PdRhLa2 (space group P4/mmm) by PET-OMat-S (machine-learned potential) → mean atomic volume 24.0 A^3/atom
orthorhombic Sb2Se3 (space group Pnma), -2% uniaxial strain along [001] by HSE06+D3 → calculated electronic band gap 1.30 eV [expt.: unstrained Sb2Se3 (orthorhombic, Pnma): band gap 1.2 eV (0 K, approximate)]
Nb2Li4TlKS8 (space group Pm) by DFT (PBEsol) (remark: doubtful) → conduction-band effective mass 1.89 m_e
SnCaAs2O8 (space group C2/m) by DFT (PBEsol) (remark: doubtful) → mh* (harmonic average over directions) 2.044 m_e